{"compound": "reaction HCOOH* → HCO* + OH* on Ru(0001) precovered with 1.3 cod per nm²", "system": "1.59 nm² cell, cod: 1,5-cyclooctadiene", "method": "r2SCAN+rVV10//rev-vdW-DF2", "remark": "the same calculation in rev-vdW-DF2 missed its lab check on clean surfaces' barriers", "intrinsic activation energy of the surface step, from the adsorbed reactant [eV]": 0.14, "E_TS − E(separately adsorbed products) [eV]": 0.72}
{"compound": "cubic TaC", "system": "Co incorporated on the Ta sublattice", "method": "r2SCAN", "remark": "not checked against measurements", "diagonal component of the isotropic elastic dipole tensor, P_11 = P_22 = P_33 (positive for lattice expansion) [eV]": -3.9}
{"compound": "InGaZnO4 (R3m) with As on 11.1% of the Zn sites (1.4×10²¹ cm⁻³)", "system": "crystal with Ga and Zn in separate layers, periodic array of neutral dopants, at the undoped r2SCAN lattice, site symmetry 1, no spin-orbit coupling", "method": "LAK on r2SCAN geometries", "remark": "not checked against measurements; another form is close in energy, and other methods may prefer it", "Fermi level referenced to the CBM in the charged, jellium-compensated undoped cell with as many conduction electrons [eV]": 1.312}
{"compound": "cubic Ir", "space_group": "#225", "system": "H_i-N_i defect pair, 108-site cell, pair separation 2.20 Å, no common host neighbours, H with 3 and N with 4 Ir neighbours", "method": "r2SCAN", "excess relaxation volume of the pair over the two separated defects combined [Å^3]": 0.4, "maximum host-atom displacement [Å]": 0.25, "H Bader charge [e]": -0.05, "shortest hydrogen-iridium distance [Å]": 1.76, "N Bader charge [e]": -0.86, "shortest nitrogen-iridium distance [Å]": 1.91}
{"compound": "CuAu-I GaAlAs2", "system": "Sr incorporated on the Ga sublattice, chemically ordered alloy", "method": "DD-RSH-CAM", "nearest-neighbor Sr-As distance (charge state +1) [Å]": 2.91, "off-centre displacement of the Sr atom at charge +1 [Å]": 0.80, "nearest-neighbor Sr-As distance (charge state 0) [Å]": 2.85, "off-centre displacement of the Sr atom at charge 0 [Å]": 0.65, "nearest-neighbor Sr-As distance (charge state -1) [Å]": 2.86, "off-centre displacement of the Sr atom at charge -1 [Å]": 0.46}
{"compound": "Si3N4/GaN system (polar GaN orientations)", "system": "Si atom (bonded to 3 N at 1.71 to 1.79 Å; 1.6 Å from the defect's centre; 4.4 Å into the amorphous Si3N4 from the interface at the Ga face (0001) of GaN) at an N vacancy (charge +1; 3.4 Å into the amorphous Si3N4 from the interface at the Ga face (0001) of GaN) in a stack", "method": "HSE06", "remark": "one small model of the interface", "ground-state intrinsic atomic orbital (IAO) charge on the silicon atom [e]": 1.13}
{"compound": "clean (001) face of HfO2 in the monoclinic phase", "system": "surface Hf atom (bonded to 5 O, and to F of the adsorbate; 0.9 Å below the adsorbate-free surface's top heavy atom) beside intact adsorbed NF3, adsorbed at a surface density of 0.95 × 10¹⁴ per cm²", "method": "PBEsol ΔSCF on r2SCAN+rVV10 geometries", "remark": "its lab check passed, but had no case like this; the surface is metastable, as it has a lower form; at best metastable, as a reacted form is lower; less sure for a transition metal in a compound", "E_B(Hf 4f7/2) − E_B(substrate Hf 4f7/2) [eV]": 0.13}
{"compound": "As substituting for Si at the Σ9 (221)[1-10] symmetric tilt grain boundary in diamond-cubic Si", "system": "most stable site, charge 0, one solute atom per 1.33 nm²", "method": "r2SCAN", "remark": "a carrier is delocalized, so it depends on the cell's size", "d_min(As-Si) at the As solute [Å]": 2.37, "net atomic charge of the As solute (Bader) [e]": -1.26, "volume of the Voronoi polyhedron around the As solute [Å^3]": 20.4}